molybdenum diselenide (MoSe2) (P2_1/m, No. 11) by r2SCAN+D3(BJ) -> calculated VBM–CBM gap 0.0 eV [measured: MoSe2 (2H, P63/mmc): band gap = 1.1 eV (indirect)]